Computed values

With PBEsol, we obtain for the band of the O-H stretch of hydrogen-bonded OH bonded to Si (one mode per cell) at the reacting site after the step O-HfCl3* + N2H4 → O-HfCl2(NHNH2)* + HCl (earlier: HfCl4 binds at O-H and loses Cl as HCl) on α-cristobalite SiO2(101) with 4.9 single silanols per nm² (1.6 nm² cell) (remark: the product may have lower forms) an average bond length for the stretching mode of 1.011 Å.